Q: What does EV93 give for PdZnIn4(101) surface (space group P4/mmm) (3.7 Å thick film) (remark: doubtful)?
A: The WF is 3.48 eV.

Q: What does HSEsol give for V3Rh7(100) surface (space group C2/m) (13.3 Å thick film)?
A: The WF is 4.35 eV.

Task: estimate the r²SCAN result for a (010)-oriented film of Zr3Pt3ZnAl2 (~12 Å slab cut parallel to {10-10} of the hexagonal parent structure, with Pd occupying the outermost Pt sites).
Answer: WF 3.81 eV

Task: estimate the r2SCAN+SOC result for an I atom occupying a Te lattice site (I_Te) (next to 3 Cu and 2 Ti) in a sheet of Cu2TiTe3 (16.7% I substitution) (remark: doubtful).
Answer: WF 3.99 eV

Task: estimate the HSE result for a (110) film of RhPtPd2Ga2 (about 7 Å thick (on the ordered crystal's own axes), with Sn for the outermost Ga).
Answer: WF 4.61 eV

Q: What does HSE give for a (0001) film of CrPd3Cu3 (about 11 Å thick (on the ordered crystal's own axes)) (remark: not the ground state; doubtful: the cells may be in different spin or electronic states, so their differences needn't come from the stated change)?
A: The WF is 4.75 eV.

Task: estimate the HSE12 result for Y2CoSi2(010) surface (space group C2/m) (4.1 Å thick film).
Answer: WF 3.48 eV

Task: estimate the r²SCAN result for Sc2PdCu(110) surface (space group P4/mmm) (9.2 Å thick film).
Answer: WF 3.51 eV

Q: What does GGA-PBEsol give for PdCo2NiGe2(11-20) surface (space group P3m1) (6.0 Å thick film)?
A: The WF is 4.83 eV.

Task: estimate the r²SCAN result for Nb2VAu2(001) surface (space group I4/mmm) (22.8 Å thick film).
Answer: WF 4.79 eV

Q: What does r²SCAN give for L21 TiMn2Ge(110) surface (8.2 Å thick film) (remark: doubtful)?
A: The WF is 4.41 eV.

Task: estimate the vdW-DF3-opt2 result for YAgAl(10-10) surface (space group P-62m) (18.6 Å thick film).
Answer: WF 3.49 eV

Q: What does DFT-LDA give for Sc2BiTe(11-20) surface (space group R-3m) (6.2 Å thick film)?
A: The WF is 3.94 eV.

Task: estimate the HSE result for the (001) surface of Ca2Ni (space group Cmcm) (7.9 Å film).
Answer: WF 2.62 eV

Q: What does GGA-PBEsol give for CsCoF3(11-20) surface (space group P63/mmc) (12.5 Å thick film)?
A: The WF is 4.11 eV.

Q: What does SOGGA give for a (110)-oriented film of Cs2NaTiCl6 (with a thickness of about 11 Å)?
A: The WF is 3.78 eV.

Task: estimate the HSE result for Fe2Co(11-20) surface (space group P-6m2) (7.3 Å thick film) (remark: doubtful: the cells may differ in a second way, such as a distortion that only some of them made, so their differences needn't come from the stated change).
Answer: WF 3.76 eV

Task: estimate the HSE result for RhPd3(100) surface (space group I4/mmm) (7.7 Å thick film) (remark: doubtful).
Answer: WF 5.02 eV

Q: What does DFT-LDA give for AgCuHgSiS4(100) surface (space group I-4) (8.3 Å thick film)?
A: The WF is 5.74 eV.

Q: What does r²SCAN give for a (001)-oriented film of WPd4 (around 8 angstroms thick, outermost palladium swapped out for silver)?
A: The WF is 4.41 eV.

Task: estimate the GGA-PBEsol result for La2Y3(10-11) surface (space group R-3m) (9.3 Å thick film).
Answer: WF 3.11 eV

Q: What does BEEF-vdW give for Nb5TiC6(010) surface (space group C2/m) (9.4 Å thick film)?
A: The WF is 4.03 eV.

Task: estimate the GGA-PBEsol result for ThAu2In(110) surface (space group Fm-3m) (12.5 Å thick film).
Answer: WF 4.04 eV

Task: estimate the HSE result for PtNi2Si4(11-20) surface (space group R-3m) (5.5 Å thick film).
Answer: WF 4.98 eV